| formula | space group | system | theory | remark | result |
|---|---|---|---|---|---|
| hexagonal Mg | P63/mmc | shear displacement of 1/3[-1-123] across the (11-22) slip plane | DFT (r2SCAN) | not checked against measurements | unstable stacking fault energy γ_usf with relaxation only normal to the slip plane 618 mJ/m²; u_max/u_slip on the γ-line, with relaxation only perpendicular to the slip plane 0.69; theoretical shear strength from the maximum slope of the γ-surface slip path, with relaxation only perpendicular to the slip plane 5.38 GPa |
| cubic GaSb | F-43m | shear displacement of 1/6[11-2] across the (111) slip plane, in the glide set, under 2% tensile biaxial strain in the plane | LDA on r²SCAN geometries | not checked against measurements | unstable stacking fault energy γ_usf with relaxation only normal to the slip plane 1029 mJ/m²; generalized stacking fault energy (GSFE) at the end of the slip path, relaxed only normal to the fault plane 60.6 mJ/m² |
| AlAs | F-43m | slip by 1/2[1-10] on (111), in the shuffle set, with 2×10²⁰ free electrons per cm³ | PBEsol on r²SCAN geometries | not checked against measurements | unstable stacking fault energy γ_usf with in-plane relaxation also allowed 872 mJ/m² |
| hexagonal ZrB2 | P6/mmm | [0001](11-20) slip, between atomic planes 1.58 Å apart | DFT (r2SCAN) | not checked against measurements | unstable stacking fault energy γ_usf with relaxation only normal to the slip plane 3364 mJ/m²; u_max/u_slip on the γ-line, with relaxation only perpendicular to the slip plane 0.39; theoretical shear strength from the maximum slope of the γ-surface slip path, with relaxation only perpendicular to the slip plane 45.77 GPa |
| PbS | Fm-3m | slip by 1/6[-1-12] on (111) | HSE06 on r²SCAN geometries | not checked against measurements; the crystal is soft or unstable, so it depends on the cell's height | unstable stacking fault energy γ_usf with relaxation only normal to the slip plane 322 mJ/m²; generalized stacking fault energy (GSFE) at the end of the slip path, relaxed only normal to the fault plane 313 mJ/m² |
| TiAl3 | I4/mmm | slip by [1-10] on (112), between atomic planes 2.29 Å apart | LDA on r²SCAN geometries | not checked against measurements | unstable stacking fault energy γ_usf with in-plane relaxation also allowed 740 mJ/m² |
| cubic CoAl | Pm-3m | shear displacement of 1/2[1-11] across the (110) slip plane, under 3% tensile strain along the plane's normal, counting the work against that constant stress | DFT (r2SCAN) | not checked against measurements | unstable stacking fault energy γ_usf with relaxation only normal to the slip plane 1378 mJ/m²; u_max/u_slip on the γ-line, with relaxation only perpendicular to the slip plane 0.6; theoretical shear strength from the maximum slope of the γ-surface slip path, with relaxation only perpendicular to the slip plane 15.79 GPa; generalized stacking fault energy (GSFE) at the end of the slip path, relaxed only normal to the fault plane 1229 mJ/m² |
| cubic TiN | Fm-3m | shear displacement of 1/2[1-10] across the (110) slip plane | LDA on r²SCAN geometries | not checked against measurements | unstable stacking fault energy γ_usf with relaxation only normal to the slip plane 1667 mJ/m² |
| hexagonal BeO | P63mc | shear displacement of 1/3[-1-123] across the (11-22) slip plane, between atomic planes 0.86 Å apart | PBEsol on r²SCAN geometries | not checked against measurements | unstable stacking fault energy γ_usf with relaxation only normal to the slip plane 3228 mJ/m² |
| tetragonal MoSi2 | I4/mmm | [100](011) slip, between atomic planes 0.97 Å apart, under 2% tensile biaxial strain in the plane | RPBE on r²SCAN geometries | not checked against measurements | unstable stacking fault energy γ_usf with relaxation only normal to the slip plane 1673 mJ/m² |
| hexagonal InN | P63mc | shear displacement of 1/3[-12-10] across the (10-10) slip plane, between atomic planes 2.05 Å apart | HSE06 on r²SCAN geometries | not checked against measurements; the cell has little or no gap | unstable stacking fault energy γ_usf with relaxation only normal to the slip plane 1637 mJ/m² |
| hexagonal GaN | P63mc | shear displacement of 1/3[-12-10] across the (10-10) slip plane, between atomic planes 1.84 Å apart, with 10×10²⁰ free electrons per cm³ | PBEsol on r²SCAN geometries | not checked against measurements | unstable stacking fault energy γ_usf with relaxation only normal to the slip plane 2299 mJ/m² |